Computed values

At the r²SCAN level, monoclinic Si4TaW in C2/m, No. 12 shows a Ta 5d contribution to N(EF) in states per eV per Ta atom of 0.53, a W 5d contribution to N(EF) in states per eV per W atom of 0.44 and a Si 3p contribution to N(EF) in states per eV per Si atom of 0.073.

According to r²SCAN, orthorhombic AgCa3In in Cmcm, No. 63 has a bulk modulus of 30 GPa.

According to r2SCAN+rVV10, La3SbI3 in I4132 has a volume-specific absorption cross-section σ_abs/V of a small sphere in H₂O (400–700 nm) of 15 μm²/μm³ and a volume-specific absorption cross-section σ_abs/V of a small sphere in H₂O (700–1350 nm) of 21 μm²/μm³.

At the r2SCAN+rVV10 level, tetragonal SbSrY in I4/mmm, No. 139 shows a plasma energy of 2.53 eV, an rms electron group velocity at EF of 3.74 ×10⁵ m/s, an interconnect figure of merit ρλ of 32.3 ×10⁻¹⁶ Ω m², a smallest principal plasma frequency of 1.06 eV, a maximum Drude plasma frequency of 3.00 eV and an electrical resistivity times electron mean free path (ρ·λ) for transport along the best axis of 23.5 ×10⁻¹⁶ Ω m².

At the HSE06 level, Tl2O3 in R-3c shows a computed fundamental gap including spin–orbit effects of 0.00 eV. Experimentally, Tl2O3 (avicennite, Ia-3) has a band gap of 1.6 eV.

According to HSE06, orthorhombic GaLaMnO5 in Pbam, No. 55 has a computed smallest direct band-gap energy Eg,dir of 3.32 eV.

At the r2SCAN+U level, monoclinic CoIrO8Rh2 in P2/m, No. 10 shows an E_f of -1.05 eV per atom.

According to r2SCAN+rVV10, tetragonal AsClSe2Sr4 in I4/mmm, No. 139 has a Vzz(Cl) of 0.26 ×10²¹ V/m², a ηQ(Cl) of 0.00, a magnitude of e²qQ/h at the Cl site of 0.519 MHz and a highest nuclear quadrupole resonance frequency of chlorine of 0.260 MHz.

At the r2SCAN+rVV10 level, Sc3TeCl7 in P3m1 shows an E_f of -2.31 eV per atom.

At the r²SCAN level, cubic C3K5N6 in Im-3m, No. 229 shows a cell volume per atom of 18.0 Å3/atom.

At the r²SCAN level, orthorhombic CrS6Y3 in Pnnm, No. 58 shows an Y 4d electron count per atom (filled states) of 1.8, a Cr 3d electron count per atom (filled states) of 4.7, an occupied Cr 3d band center relative to the valence band maximum of -2.14 eV, a S 3p electron count per atom (filled states) of 4.7 and an occupied S 3p band center relative to the valence band maximum of -2.68 eV.

According to r²SCAN, tetragonal Ca8La in I4/mmm, No. 139 (remark: metallic, and in good metals electrons carry most of the heat) has a Pugh's ratio B/G of 1.96, a longitudinal elastic wave velocity (vl) of 3.98 km s⁻¹, a transverse sound velocity of 2.19 km s⁻¹, an average sound velocity of 2.44 km s⁻¹, a Debye temperature θD of 208 K and a κ_min of 0.38 W/(m K).

At the r²SCAN level, hexagonal Ge2IrRhZn4 in P-6m2, No. 187 shows a maximum ρλ over the transport axes of 83.4 ×10⁻¹⁶ Ω m².

At the r²SCAN level, orthorhombic Ag2Ga3Mg in Pmc2_1, No. 26 shows a Vzz(Mg) of 0.32 ×10²¹ V/m², a ηQ(Mg) of 0.76, a magnitude of e²qQ/h at the Mg site of 1.53 MHz and a highest nuclear quadrupole resonance frequency of magnesium of 0.420 MHz.

According to r2SCAN+rVV10, triclinic C9H11BBrF4FeO2Sb in P-1, No. 2 has a Vzz(Fe) of 9.26 ×10²¹ V/m², a ηQ(Fe) of 0.28, a Vzz(Sb) of 51.1 ×10²¹ V/m², a ηQ(Sb) of 0.32, a magnitude of e²qQ/h at the Sb site of 671 MHz and a highest nuclear quadrupole resonance frequency of antimony of 197 MHz.

According to r²SCAN, orthorhombic Mn6PtRh5 in Cmmm, No. 65 has a maximum ρλ over the transport axes of 34.1 ×10⁻¹⁶ Ω m².